First-principles data

[r²SCAN] Mg4Pt2Ga3 [C2/m]: absorptive part of the interband relative permittivity at 0.5 eV = 64, absorptive part of the interband relative permittivity at 0.75 eV = 59, absorptive part of the interband relative permittivity at 1 eV = 42, absorptive part of the interband relative permittivity at 1.25 eV = 33, absorptive part of the interband relative permittivity at 1.5 eV = 26, absorptive part of the interband relative permittivity at 2 eV = 19
[r²SCAN+rVV10] rhenium nitride tetrachloride (ReNCl4) [I4]: me* in the ab plane = 1.5 m_e, electron effective mass along c = 6.7 m_e
[r²SCAN] BaPdCu5P2 [P4/mmm]: shortest Cu–P bond length = 2.28 Å, shortest Pd–Cu bond length = 2.58 Å, shortest Ba–Cu bond length = 3.47 Å
[r²SCAN] ZnTi3N [Pm-3m]: unscreened plasma frequency = 3.12 eV, rms Fermi velocity ⟨v_F²⟩^(1/2) = 2.90 ×10⁵ m/s, λ × ρ0 = 14.9 ×10⁻¹⁶ Ω m²
[r²SCAN] Mn4CaS8 [R-3m]: average Bader volume of Ca = 11.9 Å^3, average Bader volume of Mn = 9.9 Å^3, average Bader volume of S = 26.7 Å^3
[r²SCAN+rVV10] AgPdBaSb2 [P4/nmm]: absorptive part of the interband relative permittivity at 3 eV = 11, absorptive part of the interband relative permittivity at 5 eV = 7.2
[r²SCAN+rVV10] C4H12AgNS5 [Cc]: energy above hull (E_hull) = 89 meV per atom, atomisation energy per atom = 3.71 eV/atom, crystallographic density Dx = 2.02 g/cm^3
[r²SCAN] Mg2Ag5Ga4 [Immm]: bulk resistivity times mean free path along the axis where the product is largest = 18.5 ×10⁻¹⁶ Ω m²
[r²SCAN] W4ThNa4O16 [I41/a]: 11 component of the elastic stiffness tensor in Voigt notation = 71.5 GPa, 12 component of the elastic stiffness tensor in Voigt notation = 29.2 GPa, 13 component of the elastic stiffness tensor in Voigt notation = 34.9 GPa, 33 component of the elastic stiffness tensor in Voigt notation = 68.9 GPa, 44 component of the elastic stiffness tensor in Voigt notation = 20.8 GPa, 66 component of the elastic stiffness tensor in Voigt notation = 17.3 GPa
[r²SCAN+rVV10 shifted to the HSE06 gap] Tl4KI5 [Immm]: direct absorption edge (α = 1 μm⁻¹) = 3.01 eV, computed absorption threshold measured from the band-gap energy = 0.08 eV, direct absorption edge (α = 10 μm⁻¹) = 3.65 eV, direct absorption coefficient at 589 nm = 0.00 per μm, photovoltaic efficiency limit of a 0.5 μm film from direct optical transitions = 4.4 %
[r²SCAN] InAu4Mg5 [P4/mmm]: DOS at the Fermi level = 0.27 per eV per atom
[r²SCAN] InAgMg3 [Pm-3m]: real dielectric function ε1(633 nm) = -24, imaginary part of the relative permittivity at 633 nm = 21